Relaxed structures from a DFT study of these cases:
- the reaction Al* + PEt3(g) → Al(PEt3)* at a top Al atom (originally bonded to 5 F) on α-AlF3(01-12) at its fivefold site
- the reaction Al(PEt3)* + 3 F* → Al vacancy + AlF3(PEt3)(g) at a top Al atom (originally bonded to 5 F) on α-AlF3(01-12) at its fivefold site
- the reaction Al* + 3 F* → Al vacancy + AlF3(g) at a top Al atom (originally bonded to 5 F) on α-AlF3(01-12) at its fivefold site
- the reaction Al* + 3 F* + PEt3(g) → Al vacancy + AlF3(PEt3)(g) at a top Al atom (originally bonded to 5 F) on α-AlF3(01-12) at its fivefold site
- the vacancy left by removing a top Al atom (originally bonded to 5 F) and 3 F on α-AlF3(01-12) at its fivefold site
- the etch reaction AlF3(s) + PEt3(g) → AlF3(PEt3)(g) of bulk AlF3 (R-3c)
- a top Al atom (originally bonded to 5 F) carrying 1 PEt3 on α-AlF3(01-12) at its fivefold site

They can include metastable forms and reference structures, such as a clean host or a free molecule. Learned potentials proposed many of the starting structures, and made any amorphous part.

A slab (Al48C6F144H15P), relaxed in r2SCAN+rVV10 with the first 56 atoms held:
214
Lattice="13.872 0 0 0.5614 13.8607 0 0 0 30" pbc="T T F"
F 6.68 0.451 6
F 13.616 0.451 6.001
F 3.353 3.916 6
F 10.285 3.914 6.001
F 6.958 7.379 6.001
F 13.898 7.383 6
F 3.633 10.847 6
F 10.57 10.849 6
F 1.965 0.369 7.363
F 8.901 0.369 7.363
F 3.991 1.794 7.396
F 10.927 1.794 7.397
F 5.574 3.834 7.363
F 12.509 3.834 7.362
F 0.663 5.26 7.395
F 7.6 5.259 7.396
F 2.246 7.3 7.363
F 9.181 7.299 7.362
F 4.272 8.725 7.396
F 11.207 8.725 7.395
F 5.854 10.765 7.363
F 12.791 10.765 7.363
F 0.944 12.19 7.396
F 7.88 12.19 7.396
Al 0.153 0.141 7.579
Al 7.089 0.141 7.579
Al 3.762 3.606 7.579
Al 10.697 3.606 7.58
Al 0.434 7.072 7.579
Al 7.37 7.071 7.579
Al 4.042 10.536 7.579
Al 10.978 10.537 7.579
Al 3.605 0.18 7.966
Al 10.541 0.18 7.967
Al 0.277 3.646 7.966
Al 7.214 3.645 7.967
Al 3.886 7.111 7.966
Al 10.822 7.111 7.965
Al 0.559 10.576 7.966
Al 7.494 10.576 7.966
F 6.93 1.913 8.076
F 13.866 1.913 8.076
F 2.002 3.298 8.083
F 8.938 3.297 8.086
F 3.603 5.378 8.076
F 10.539 5.378 8.075
F 5.611 6.763 8.085
F 12.546 6.763 8.082
F 7.211 8.843 8.075
F 14.147 8.843 8.077
F 2.283 10.227 8.084
F 9.219 10.228 8.083
F 3.883 12.308 8.076
F 10.819 12.308 8.077
F 5.891 13.693 8.084
F 12.827 13.693 8.084
F 4.146 3.337 9.415
F 0.816 6.803 9.419
F 7.747 6.806 9.423
F 4.421 10.27 9.423
F 11.358 10.264 9.416
F 1.097 13.728 9.42
F 8.028 13.732 9.42
F 11.05 3.366 9.48
F 3.29 0.605 9.614
F 10.226 0.602 9.615
F 6.927 4.078 9.617
F 13.839 4.073 9.612
F 3.568 7.54 9.613
F 10.508 7.512 9.619
F 7.176 11.002 9.613
F 14.117 11.003 9.614
F 5.456 0.598 10.872
F 12.396 0.588 10.872
F 0.686 2.009 10.868
F 7.606 2.016 10.875
F 2.135 4.065 10.857
F 4.275 5.487 10.872
F 5.733 7.534 10.87
F 12.673 7.524 10.866
F 0.947 8.947 10.875
F 7.879 8.951 10.877
F 2.41 10.994 10.877
F 9.343 10.994 10.87
F 4.556 12.413 10.881
F 11.493 12.404 10.865
F 9.079 4.07 10.976
F 11.211 5.472 10.964
Al 0.274 0.277 11.133
Al 7.211 0.279 11.134
Al 3.883 3.745 11.126
Al 0.55 7.205 11.133
Al 7.485 7.21 11.137
Al 4.161 10.674 11.138
Al 11.096 10.669 11.128
Al 3.744 0.283 11.347
Al 10.681 0.271 11.346
Al 0.424 3.741 11.339
Al 10.83 3.732 11.267
Al 4.022 7.214 11.347
Al 0.696 10.675 11.347
Al 7.631 10.678 11.347
Al 7.356 3.748 11.352
Al 10.958 7.205 11.355
F 3.495 2.046 11.611
F 10.431 2.012 11.642
F 5.596 3.423 11.592
F 12.568 3.39 11.619
F 7.09 5.515 11.616
F 14.048 5.506 11.612
F 2.269 6.892 11.611
F 9.198 6.899 11.62
F 3.773 8.977 11.616
F 10.708 8.975 11.598
F 5.877 10.354 11.614
F 12.815 10.351 11.609
F 7.379 12.44 11.612
F 14.323 12.438 11.616
F 2.553 13.815 11.614
F 9.485 13.804 11.608
F 6.893 0.742 12.869
F 13.835 0.747 12.871
F 3.575 4.214 12.859
F 7.161 7.688 12.869
F 14.113 7.685 12.866
F 3.855 11.14 12.878
F 10.785 11.134 12.862
F 0.852 3.463 13.05
F 10.618 4.106 13.028
F 4.134 0.007 13.067
F 7.697 3.458 13.066
F 4.412 6.944 13.068
F 11.364 6.983 13.066
F 1.091 10.402 13.067
F 8.016 10.405 13.069
F 11.638 13.816 13.059
F 2.123 0.637 14.415
F 9.048 0.63 14.403
F 4.287 2.142 14.402
F 11.228 2.069 14.421
F 5.722 4.116 14.391
F 12.732 4.118 14.425
F 0.969 5.624 14.374
F 7.867 5.626 14.403
F 2.402 7.586 14.417
F 9.322 7.611 14.4
F 4.546 9.079 14.426
F 11.505 9.081 14.398
F 6.006 11.036 14.436
F 12.949 11.038 14.406
F 1.229 12.542 14.403
F 8.155 12.539 14.409
Al 0.377 0.419 14.514
Al 7.307 0.418 14.514
Al 3.992 3.882 14.501
Al 0.659 7.354 14.507
Al 7.586 7.359 14.51
Al 4.263 10.816 14.525
Al 11.203 10.805 14.505
Al 10.995 3.819 14.847
Al 3.887 0.402 14.904
Al 10.817 0.375 14.879
Al 0.585 3.875 14.866
Al 7.484 3.866 14.877
Al 4.162 7.327 14.909
Al 11.091 7.339 14.884
Al 0.836 10.799 14.902
Al 7.777 10.795 14.91
F 5.681 0.078 15.094
F 12.633 0.072 15.113
F 0.265 2.066 15.129
F 7.157 2.054 15.136
F 2.377 3.538 15.068
F 9.227 3.531 15.05
F 3.851 5.526 15.118
F 10.748 5.595 15.08
F 5.961 7.029 15.097
F 12.912 7.024 15.101
F 0.528 8.999 15.126
F 7.448 9 15.135
F 2.636 10.492 15.101
F 9.576 10.475 15.082
F 11.07 12.439 15.115
F 4.132 12.462 15.132
F 10.485 0.703 16.489
F 3.598 0.824 16.488
F 0.414 4.322 16.473
F 7.153 4.296 16.462
F 3.868 7.726 16.498
F 10.813 7.795 16.469
F 0.544 11.22 16.487
F 7.511 11.216 16.498
H 12.551 1.559 17.138
H 12.514 5.665 17.238
P 11.332 3.594 17.32
H 8.973 3.8 17.488
H 9.506 2.2 17.935
C 12.531 2.329 17.906
H 13.505 2.817 17.9
C 11.863 5.219 17.988
H 10.967 5.843 18.022
C 9.703 3.263 18.094
H 11.269 1.18 19.254
C 12.241 1.673 19.252
H 13.516 4.639 19.27
C 12.586 5.204 19.331
H 12.996 0.908 19.446
C 9.499 3.662 19.554
H 12.843 6.226 19.615
H 9.663 4.729 19.704
H 8.466 3.452 19.834
H 12.276 2.386 20.074
H 11.978 4.781 20.129
H 10.147 3.117 20.238

A slab (Al48C6F144H15P), relaxed in r2SCAN+rVV10 with the first 56 atoms held:
214
Lattice="13.872 0 0 0.5614 13.8607 0 0 0 30" pbc="T T F"
F 6.68 0.451 6
F 13.616 0.451 6.001
F 3.353 3.916 6
F 10.285 3.914 6.001
F 6.958 7.379 6.001
F 13.898 7.383 6
F 3.633 10.847 6
F 10.57 10.849 6
F 1.965 0.369 7.363
F 8.901 0.369 7.363
F 3.991 1.794 7.396
F 10.927 1.794 7.397
F 5.574 3.834 7.363
F 12.509 3.834 7.362
F 0.663 5.26 7.395
F 7.6 5.259 7.396
F 2.246 7.3 7.363
F 9.181 7.299 7.362
F 4.272 8.725 7.396
F 11.207 8.725 7.395
F 5.854 10.765 7.363
F 12.791 10.765 7.363
F 0.944 12.19 7.396
F 7.88 12.19 7.396
Al 0.153 0.141 7.579
Al 7.089 0.141 7.579
Al 3.762 3.606 7.579
Al 10.697 3.606 7.58
Al 0.434 7.072 7.579
Al 7.37 7.071 7.579
Al 4.042 10.536 7.579
Al 10.978 10.537 7.579
Al 3.605 0.18 7.966
Al 10.541 0.18 7.967
Al 0.277 3.646 7.966
Al 7.214 3.645 7.967
Al 3.886 7.111 7.966
Al 10.822 7.111 7.965
Al 0.559 10.576 7.966
Al 7.494 10.576 7.966
F 6.93 1.913 8.076
F 13.866 1.913 8.076
F 2.002 3.298 8.083
F 8.938 3.297 8.086
F 3.603 5.378 8.076
F 10.539 5.378 8.075
F 5.611 6.763 8.085
F 12.546 6.763 8.082
F 7.211 8.843 8.075
F 14.147 8.843 8.077
F 2.283 10.227 8.084
F 9.219 10.228 8.083
F 3.883 12.308 8.076
F 10.819 12.308 8.077
F 5.891 13.693 8.084
F 12.827 13.693 8.084
F 4.144 3.336 9.416
F 0.815 6.801 9.418
F 7.747 6.806 9.421
F 4.421 10.269 9.423
F 11.359 10.265 9.415
F 1.098 13.729 9.42
F 8.029 13.734 9.421
F 11.048 3.367 9.483
F 3.292 0.605 9.615
F 10.227 0.603 9.615
F 6.929 4.076 9.619
F 13.841 4.069 9.614
F 3.567 7.541 9.612
F 10.505 7.515 9.616
F 7.175 11.004 9.613
F 14.117 11.001 9.614
F 5.459 0.598 10.876
F 12.398 0.588 10.873
F 0.687 2.009 10.877
F 7.608 2.018 10.879
F 2.134 4.063 10.862
F 4.275 5.485 10.871
F 5.731 7.534 10.863
F 12.672 7.523 10.866
F 0.946 8.945 10.874
F 7.878 8.952 10.875
F 2.41 10.991 10.878
F 9.342 10.996 10.866
F 4.557 12.412 10.88
F 11.495 12.407 10.867
F 9.079 4.072 10.984
F 11.209 5.472 10.963
Al 0.276 0.275 11.133
Al 7.214 0.28 11.136
Al 3.882 3.743 11.128
Al 0.55 7.203 11.13
Al 7.482 7.211 11.135
Al 4.162 10.673 11.138
Al 11.096 10.671 11.126
Al 3.746 0.281 11.348
Al 10.683 0.274 11.346
Al 0.424 3.741 11.346
Al 10.83 3.734 11.272
Al 4.022 7.212 11.343
Al 10.954 7.207 11.349
Al 0.696 10.672 11.347
Al 7.631 10.679 11.345
Al 7.356 3.75 11.356
F 3.496 2.044 11.613
F 10.432 2.014 11.644
F 5.595 3.422 11.593
F 12.568 3.391 11.623
F 7.087 5.517 11.615
F 14.047 5.506 11.614
F 2.27 6.889 11.607
F 9.194 6.901 11.615
F 3.774 8.976 11.616
F 10.706 8.977 11.594
F 5.877 10.355 11.613
F 12.814 10.351 11.609
F 7.381 12.441 11.613
F 14.325 12.435 11.616
F 2.555 13.812 11.613
F 9.488 13.805 11.611
F 6.903 0.744 12.873
F 13.837 0.739 12.869
F 3.572 4.212 12.86
F 7.153 7.692 12.865
F 14.119 7.676 12.864
F 3.855 11.141 12.876
F 10.784 11.139 12.858
F 10.624 4.103 13.038
F 4.14 0.004 13.067
F 0.843 3.48 13.063
F 7.695 3.462 13.071
F 4.418 6.94 13.063
F 11.351 6.979 13.057
F 1.088 10.391 13.067
F 8.019 10.406 13.066
F 11.639 13.832 13.064
F 2.127 0.624 14.413
F 9.054 0.635 14.432
F 4.283 2.141 14.402
F 5.717 4.115 14.391
F 7.86 5.632 14.403
F 2.402 7.582 14.391
F 9.313 7.616 14.389
F 4.549 9.078 14.415
F 11.493 9.083 14.374
F 6.008 11.037 14.426
F 12.949 11.026 14.413
F 1.236 12.527 14.391
F 8.158 12.541 14.406
Al 0.383 0.401 14.508
Al 7.312 0.421 14.519
F 11.224 2.078 14.466
Al 3.987 3.881 14.503
F 12.725 4.119 14.455
F 0.961 5.622 14.454
Al 0.659 7.356 14.509
Al 7.577 7.363 14.506
Al 4.266 10.814 14.522
Al 11.201 10.804 14.499
Al 3.89 0.398 14.904
Al 10.831 0.37 14.888
Al 10.989 3.834 14.866
Al 0.578 3.856 14.894
Al 7.476 3.874 14.884
Al 4.157 7.328 14.9
Al 11.08 7.349 14.868
Al 0.84 10.792 14.904
Al 7.777 10.798 14.906
F 5.686 0.08 15.096
F 12.641 0.057 15.108
F 0.265 2.045 15.115
F 7.159 2.058 15.141
F 2.375 3.535 15.078
F 9.221 3.548 15.06
F 3.847 5.527 15.116
F 10.743 5.607 15.084
F 5.954 7.033 15.099
F 12.895 7.044 15.061
F 0.537 8.994 15.139
F 7.444 9.003 15.134
F 2.64 10.487 15.099
F 9.575 10.475 15.082
F 11.071 12.435 15.105
F 4.138 12.458 15.134
F 10.521 0.655 16.509
F 3.6 0.821 16.488
F 0.387 4.212 16.518
F 7.137 4.309 16.464
F 3.85 7.735 16.485
F 10.804 7.808 16.454
F 0.552 11.224 16.486
F 7.505 11.22 16.494
H 12.982 6.175 17.178
H 13.213 2.275 17.329
H 9.24 2.254 17.372
P 11.214 3.605 17.374
H 8.892 3.906 17.835
H 10.549 5.816 17.841
C 9.574 3.071 18.01
H 11.87 1.456 18.099
C 12.42 2.397 18.063
C 12.657 6.014 18.2
C 11.364 5.214 18.254
H 13.47 5.518 18.723
H 12.487 6.989 18.658
H 13.756 3.545 19.331
H 11.096 5.005 19.294
C 13.034 2.736 19.418
C 9.531 2.631 19.469
H 10.158 1.756 19.645
H 8.508 2.359 19.733
H 13.563 1.862 19.801
H 12.288 3.018 20.161
H 9.843 3.42 20.154

A slab (Al48C6F144H15P), relaxed in r2SCAN+rVV10 with the first 56 atoms held:
214
Lattice="13.872 0 0 0.5614 13.8607 0 0 0 30" pbc="T T F"
F 6.68 0.451 6
F 13.616 0.451 6.001
F 3.353 3.916 6
F 10.285 3.914 6.001
F 6.958 7.379 6.001
F 13.898 7.383 6
F 3.633 10.847 6
F 10.57 10.849 6
F 1.965 0.369 7.363
F 8.901 0.369 7.363
F 3.991 1.794 7.396
F 10.927 1.794 7.397
F 5.574 3.834 7.363
F 12.509 3.834 7.362
F 0.663 5.26 7.395
F 7.6 5.259 7.396
F 2.246 7.3 7.363
F 9.181 7.299 7.362
F 4.272 8.725 7.396
F 11.207 8.725 7.395
F 5.854 10.765 7.363
F 12.791 10.765 7.363
F 0.944 12.19 7.396
F 7.88 12.19 7.396
Al 0.153 0.141 7.579
Al 7.089 0.141 7.579
Al 3.762 3.606 7.579
Al 10.697 3.606 7.58
Al 0.434 7.072 7.579
Al 7.37 7.071 7.579
Al 4.042 10.536 7.579
Al 10.978 10.537 7.579
Al 3.605 0.18 7.966
Al 10.541 0.18 7.967
Al 0.277 3.646 7.966
Al 7.214 3.645 7.967
Al 3.886 7.111 7.966
Al 10.822 7.111 7.965
Al 0.559 10.576 7.966
Al 7.494 10.576 7.966
F 6.93 1.913 8.076
F 13.866 1.913 8.076
F 2.002 3.298 8.083
F 8.938 3.297 8.086
F 3.603 5.378 8.076
F 10.539 5.378 8.075
F 5.611 6.763 8.085
F 12.546 6.763 8.082
F 7.211 8.843 8.075
F 14.147 8.843 8.077
F 2.283 10.227 8.084
F 9.219 10.228 8.083
F 3.883 12.308 8.076
F 10.819 12.308 8.077
F 5.891 13.693 8.084
F 12.827 13.693 8.084
F 4.142 3.338 9.416
F 0.817 6.803 9.418
F 7.746 6.806 9.423
F 4.422 10.269 9.423
F 11.361 10.263 9.413
F 1.097 13.73 9.421
F 8.03 13.732 9.42
F 11.045 3.367 9.485
F 3.294 0.605 9.615
F 10.227 0.606 9.614
F 6.927 4.076 9.619
F 13.839 4.069 9.614
F 3.57 7.54 9.613
F 10.503 7.514 9.615
F 7.175 11.001 9.613
F 14.119 11.004 9.615
F 5.46 0.598 10.877
F 12.398 0.591 10.876
F 0.686 2.011 10.873
F 7.606 2.016 10.879
F 2.13 4.064 10.865
F 4.273 5.485 10.873
F 5.733 7.534 10.87
F 12.672 7.523 10.858
F 0.948 8.948 10.872
F 7.879 8.949 10.877
F 2.413 10.994 10.879
F 9.343 10.993 10.863
F 4.56 12.412 10.881
F 11.497 12.408 10.858
F 9.075 4.071 10.987
F 11.206 5.469 10.96
Al 0.277 0.278 11.135
Al 7.214 0.277 11.135
Al 3.879 3.744 11.129
Al 0.549 7.206 11.13
Al 7.484 7.209 11.138
Al 4.164 10.673 11.138
Al 11.098 10.672 11.123
Al 3.747 0.282 11.348
Al 10.682 0.274 11.343
Al 0.419 3.742 11.346
Al 10.825 3.733 11.277
Al 4.022 7.213 11.346
Al 10.956 7.205 11.344
Al 0.698 10.675 11.348
Al 7.633 10.677 11.345
Al 7.352 3.748 11.354
F 3.495 2.044 11.613
F 10.428 2.014 11.645
F 5.592 3.422 11.593
F 12.563 3.392 11.624
F 7.087 5.515 11.617
F 14.044 5.508 11.611
F 2.269 6.891 11.609
F 9.197 6.9 11.617
F 3.775 8.976 11.617
F 10.708 8.975 11.589
F 5.879 10.352 11.613
F 12.816 10.353 11.607
F 7.382 12.438 11.612
F 14.325 12.438 11.617
F 2.557 13.813 11.612
F 9.488 13.803 11.607
F 10.785 11.149 12.847
F 6.907 0.736 12.873
F 13.848 0.748 12.871
F 3.564 4.211 12.862
F 7.164 7.685 12.873
F 14.114 7.686 12.862
F 3.864 11.142 12.877
F 10.616 4.099 13.049
F 11.362 6.957 13.048
F 4.142 0.011 13.069
F 0.823 3.47 13.065
F 7.69 3.461 13.07
F 4.418 6.937 13.065
F 1.095 10.398 13.066
F 8.018 10.4 13.067
F 11.634 13.837 13.061
F 11.519 9.077 14.281
F 2.133 0.641 14.414
F 4.286 2.146 14.415
F 5.709 4.125 14.377
F 0.964 5.618 14.378
F 7.856 5.624 14.423
F 2.406 7.58 14.395
F 9.325 7.602 14.405
F 4.555 9.076 14.406
F 12.959 11.029 14.416
F 1.251 12.537 14.398
F 8.164 12.531 14.402
Al 0.392 0.414 14.513
Al 7.312 0.409 14.519
F 9.053 0.629 14.45
F 11.205 2.077 14.491
Al 3.98 3.885 14.506
F 12.703 4.099 14.493
Al 0.665 7.351 14.503
Al 7.586 7.358 14.515
Al 4.273 10.813 14.524
Al 11.214 10.79 14.482
F 6.017 11.031 14.45
Al 11.111 7.359 14.845
Al 3.893 0.399 14.908
Al 10.834 0.356 14.886
Al 10.964 3.829 14.887
Al 0.572 3.873 14.892
Al 7.455 3.862 14.878
Al 4.16 7.331 14.902
Al 0.848 10.796 14.905
Al 7.793 10.789 14.91
F 5.687 0.068 15.096
F 12.645 0.053 15.081
F 0.268 2.059 15.138
F 7.145 2.05 15.127
F 2.368 3.538 15.078
F 9.2 3.549 15.067
F 3.846 5.529 15.124
F 10.758 5.617 15.092
F 5.958 7.033 15.103
F 12.916 7.02 15.08
F 0.54 8.993 15.129
F 7.456 8.997 15.142
F 9.592 10.447 15.067
F 2.647 10.483 15.098
F 11.068 12.421 15.086
F 4.137 12.459 15.128
F 10.899 7.928 16.404
F 10.558 0.607 16.514
F 3.601 0.817 16.493
F 0.406 4.336 16.492
F 7.108 4.263 16.468
F 3.851 7.752 16.483
F 0.564 11.227 16.487
F 7.547 11.213 16.5
H 9.107 5.948 16.99
H 13.063 1.355 17.238
P 11.021 3.675 17.454
H 11.613 6.008 17.623
H 9.498 1.849 17.715
H 8.671 3.395 17.711
C 9.482 5.991 18.015
C 9.524 2.855 18.125
C 10.876 5.381 18.127
H 13.27 3.682 18.212
C 12.797 1.572 18.271
H 9.512 7.037 18.314
C 12.424 3.037 18.446
H 11.982 0.901 18.538
H 8.758 5.467 18.639
H 13.661 1.336 18.895
H 11.178 5.331 19.177
H 12.142 3.234 19.485
C 9.448 2.816 19.649
H 8.473 2.432 19.953
H 10.205 2.157 20.075
H 9.565 3.802 20.101
